First-principles data

Formula, Case, Theory, Remark, Thermodynamic energy threshold E_thr at 0 K [eV]
gas-phase DEA reaction SnO₂ + e⁻ → SnO⁻ + O, -, PBE0-D3(BJ)//ωB97X-D3(BJ), not checked against measurements, 1.63
gas-phase dissociative electron attachment e⁻ + Nb(OMe)3 → Nb(OMe)2 + OCH3⁻, -, r2SCAN-D4//ωB97X-D3(BJ), not checked against measurements, 2.37
the gas-phase dissociative ionization e⁻ + MgH(OH) → Mg(OH) + H⁺ + 2 e⁻, -, r2SCAN-D4//ωB97X-D3(BJ), not checked against measurements, 16.44
the gas-phase dissociative ionization e⁻ + InMe(nBu) → InMe + nBu⁺ (rearranged) + 2 e⁻, -, B2GP-PLYP-D3(BJ)//ωB97X-D3(BJ), not checked against measurements, 7.91
gas-phase DEA reaction SiFClBrI + e⁻ → SiClBrI⁻ + F, -, ωB97M-V//ωB97X-D3(BJ), not checked against measurements, 3.19
electron-attachment-induced cleavage of vapor-phase CrOF₄ into neutral CrF₄ and the atomic oxygen anion, -, PBE0-D3(BJ)//ωB97X-D3(BJ), not checked against measurements; the double hybrid and the other functionals disagree, -0.05
"dissociative electron ionisation of an isolated RuO₂(OH) molecule giving neutral RuO(OH), O⁺ and 2 outgoing electrons", -, PBE0-D3(BJ)//ωB97X-D3(BJ), not checked against measurements; a ground state's spin is unsure, 18.50
the gas-phase dissociative ionization e⁻ + CHFBr → CHBr⁺ + F + 2 e⁻, -, CCSD(T)//ωB97X-D3(BJ), not checked against measurements, 13.71
gas-phase dissociative electron attachment e⁻ + tBuBr → tBu + Br⁻, parent molecule: tert-butyl bromide, B2GP-PLYP-D3(BJ)//ωB97X-D3(BJ), not checked against measurements, -0.34
gas-phase dissociative ionization e⁻ + TiCl3(NEtMe) → TiCl2(NEtMe) + Cl⁺ + 2 e⁻, -, B2GP-PLYP-D3(BJ)//ωB97X-D3(BJ), not checked against measurements, 17.25
electron-attachment-induced cleavage of vapor-phase SnOCl into neutral SnO and the atomic chlorine anion, -, r2SCAN-D4//ωB97X-D3(BJ), not checked against measurements, -1.48
electron-induced heterolytic cleavage PtOF → PtF⁺ + O⁻ in the gas phase, -, ωB97M-V//ωB97X-D3(BJ), "not checked against measurements; unsure, as CCSD(T) disagrees; a ground state's spin is unsure", 12.49